* W_In-H complex near the a-Al₂O₃/a-In₃GaZn₂O₈ interface, at a depth of 6.5 Å in amorphous In₃GaZn₂O₈ from interface 1: HSE (remark: one site in one model; not checked against measurements) dissociation energy for release of a free H atom, defect charge q = +3 in both initial and final states 2.61 eV, dissociation energy for release of a free H atom, EF = E_VBM of a-In₃GaZn₂O₈ 4.56 eV, Eb(H) at EF = midgap of a-In₃GaZn₂O₈ (vs. free H atom, Eb > 0 means bound) 3.43 eV, Eb(H) at EF = EC of a-In₃GaZn₂O₈ (vs. free H atom, Eb > 0 means bound) 2.61 eV
* missing O atom with H added, near the boundary of amorphous Al₂O₃ on amorphous InGaZnO₄, at a depth of 0.4 Å in amorphous Al₂O₃ from interface 2: r²SCAN (remark: one site in one model; includes a wider rearrangement of the stack; not checked against measurements) dissociation energy for release of a free H atom, defect charge q = +1 in both initial and final states 3.52 eV
* missing O atom with H added, near the boundary of amorphous Al₂O₃ on amorphous InGa₃Zn₂O₈, at a depth of 2.0 Å in amorphous Al₂O₃ from interface 1: r²SCAN (remark: one site in one model; includes a wider rearrangement of the stack; an unsure charge correction; a lower structure may be missing; the passivant doesn't stay bonded at the defect; not checked against measurements) dissociation energy for release of a free H atom, EF = E_VBM of a-InGa₃Zn₂O₈ 5.45 eV, Eb(H) at EF = midgap of a-InGa₃Zn₂O₈ (vs. free H atom, Eb > 0 means bound) 4.59 eV, Eb(H) at EF = EC of a-InGa₃Zn₂O₈ (vs. free H atom, Eb > 0 means bound) 3.74 eV
* Al_Ga-H complex near the a-SiO₂/a-InGaZnO₄ interface, at a depth of 6.4 Å in amorphous InGaZnO₄ from interface 1: r²SCAN (remark: one site in one model; not checked against measurements) dissociation energy for release of a free H atom, EF = E_VBM of a-InGaZnO₄ 4.65 eV, Eb(H) at EF = midgap of a-InGaZnO₄ (vs. free H atom, Eb > 0 means bound) 3.89 eV, Eb(H) at EF = EC of a-InGaZnO₄ (vs. free H atom, Eb > 0 means bound) 3.14 eV
* O vacancy with added H near the interface of SiO2 on 4H-SiC(11-20), at a depth of 0.6 Å in amorphous SiO₂ from interface 1: HISS (remark: one site in one model; the passivant doesn't stay bonded at the defect; not checked against measurements) dissociation energy for release of a free H atom, defect charge q = +2 in both initial and final states 2.66 eV, dissociation energy for release of a free H atom, defect charge q = +1 in both initial and final states 3.62 eV, dissociation energy for release of a free H atom, defect charge q = 0 in both initial and final states 1.98 eV, energy gained on binding a free H atom with the Fermi level at the top of the 4H-SiC valence band 3.29 eV, E_bind(H) (isolated-atom reference, exothermic positive, EF at midgap of 4H-SiC) 2.11 eV, Eb vs. free H atom (EF = Ec of 4H-SiC, > 0 if bound) 3.55 eV
* tungsten in place of indium plus added hydrogen close to where amorphous Al₂O₃ meets the (001) surface of bixbyite-phase In₂O₃, 6.6 Å from interface 1, on the bixbyite In₂O₃ side: r²SCAN (remark: one site in one model; the passivant doesn't stay bonded at the defect; not checked against measurements) dissociation energy for release of a free H atom, defect charge q = +3 in both initial and final states 2.19 eV, dissociation energy for release of a free H atom, defect charge q = +2 in both initial and final states 1.70 eV
* missing O atom with H added, near the boundary of amorphous Al₂O₃ on amorphous InGaZn₄O₇, at a depth of 0.4 Å in amorphous Al₂O₃ from interface 2: HSE (remark: one site in one model; the passivant doesn't stay bonded at the defect; includes a wider rearrangement of the stack; not checked against measurements) dissociation energy for release of a free H atom, defect charge q = +1 in both initial and final states 3.89 eV
* Ge_In-H complex near the a-HfO₂/a-In₃GaZn₂O₈ interface, at a depth of 3.3 Å in amorphous In₃GaZn₂O₈ from interface 1: HSE (remark: one site in one model; its depth differs with its charge; not checked against measurements) dissociation energy for release of a free H atom, EF = E_VBM of a-In₃GaZn₂O₈ 4.78 eV, Eb(H) at EF = midgap of a-In₃GaZn₂O₈ (vs. free H atom, Eb > 0 means bound) 3.64 eV, Eb(H) at EF = EC of a-In₃GaZn₂O₈ (vs. free H atom, Eb > 0 means bound) 2.51 eV
* an N dangling bond (backed by three Ga) with added H near the interface of Al2O3 on GaN(0001), 1.3 Å into the GaN from interface 2, the N face, (000-1), of GaN against Al2O3: HSE (remark: one site in one model; a lower structure may be missing; not checked against measurements) dissociation energy for release of a free H atom, defect charge q = 0 in both initial and final states 4.85 eV, binding energy with respect to free atomic hydrogen (positive if favorable) for a Fermi level at the GaN valence band edge 4.85 eV, binding energy with respect to free atomic hydrogen for a mid-gap Fermi level in GaN (positive means favourable) 4.73 eV, H binding energy relative to the gas-phase atom (positive when bound, electron chemical potential at the GaN CBM) 3.12 eV
* Si dangling bond (backed by two O and one Si) with added H near the interface of SiO2 on Si(111), at a depth of 1.4 Å in amorphous SiO₂ from interface 1: HISS (remark: one site in one model; a lower structure may be missing; the same calculation in HSE06 missed its lab check) dissociation energy for release of a free H atom, defect charge q = 0 in both initial and final states 3.89 eV, binding energy Eb with respect to a free H atom (EF at the Si VBM, Eb > 0 if bound) 3.09 eV, H binding energy with respect to the isolated atom, Fermi energy at the centre of the Si band gap (positive if binding is favourable) 3.80 eV, binding energy relative to an isolated H atom with the Fermi level at the Si conduction band minimum (positive = bound) 3.89 eV
* missing O atom with H added, near the boundary of amorphous HfO₂ on amorphous SiO₂, at a depth of 1.2 Å in amorphous HfO₂ from interface 1: HISS (remark: one site in one model; not checked against measurements) dissociation energy for release of a free H atom, defect charge q = +1 in both initial and final states 3.71 eV, dissociation energy for release of a free H atom, defect charge q = 0 in both initial and final states 2.75 eV
* As dangling bond (backed by one Al, one Ga and one In) with added H near the interface of Al2O3 on As-terminated In0.5Ga0.5As(001), 1.1 Å below the upper Al₂O₃/As-terminated In₀.₅Ga₀.₅As(001) interface (interface 1), in the In₀.₅Ga₀.₅As: r²SCAN (remark: one site in one model; a lower structure may be missing; not checked against measurements) dissociation energy for release of a free H atom, defect charge q = 0 in both initial and final states 2.83 eV, binding energy with respect to free atomic hydrogen (positive if favorable) for a Fermi level at the In₀.₅Ga₀.₅As valence band edge 2.55 eV, binding energy with respect to free atomic hydrogen for a mid-gap Fermi level in In₀.₅Ga₀.₅As (positive means favourable) 2.65 eV, H binding energy relative to the gas-phase atom (positive when bound, electron chemical potential at the In₀.₅Ga₀.₅As CBM) 2.74 eV
* Mg on In's site with added H near the interface of amorphous HfO2 on amorphous In2O3, 3.0 Å into the amorphous In2O3 from interface 1: r²SCAN (remark: one site in one model; includes a wider rearrangement of the stack; its depth differs with its charge; not checked against measurements) dissociation energy for release of a free H atom, EF = E_VBM of a-In₂O₃ 5.13 eV
* Si₄O₅N₂/Si(001) interface, Si dangling bond (backed by three Si, a model of the Pb1 centre) with added H near the interface, 1.1 angstroms inside the silicon from interface 2: r²SCAN (remark: one site in one model; a lower structure may be missing; the same calculation in HSE06 missed its lab check) dissociation energy for release of a free H atom, defect charge q = 0 in both initial and final states 3.35 eV, binding energy Eb with respect to a free H atom (EF at the Si VBM, Eb > 0 if bound) 3.35 eV, H binding energy with respect to the isolated atom, Fermi energy at the centre of the Si band gap (positive if binding is favourable) 3.35 eV, binding energy relative to an isolated H atom with the Fermi level at the Si conduction band minimum (positive = bound) 3.35 eV
* missing O atom with H added, near the boundary of amorphous HfO₂ on amorphous InGaZn₄O₇, at a depth of 1.8 Å in amorphous HfO₂ from interface 1: r²SCAN (remark: one site in one model; the defect moves or rebonds away from this site; a lower structure may be missing; the passivant doesn't stay bonded at the defect; not checked against measurements) dissociation energy for release of a free H atom, EF = E_VBM of a-InGaZn₄O₇ 4.48 eV, Eb(H) at EF = midgap of a-InGaZn₄O₇ (vs. free H atom, Eb > 0 means bound) 3.82 eV, Eb(H) at EF = EC of a-InGaZn₄O₇ (vs. free H atom, Eb > 0 means bound) 3.16 eV
* an N dangling bond (backed by two Si) with added H near the interface of Si3N4 on Si(001), 0.4 Å into the amorphous Si3N4 from interface 1: HSE (remark: one site in one model; the defect moves or rebonds away from this site; a lower structure may be missing; not checked against measurements) dissociation energy for release of a free H atom, defect charge q = 0 in both initial and final states 3.31 eV, binding energy Eb with respect to a free H atom (EF at the Si VBM, Eb > 0 if bound) 3.02 eV, H binding energy with respect to the isolated atom, Fermi energy at the centre of the Si band gap (positive if binding is favourable) 3.31 eV, binding energy relative to an isolated H atom with the Fermi level at the Si conduction band minimum (positive = bound) 2.77 eV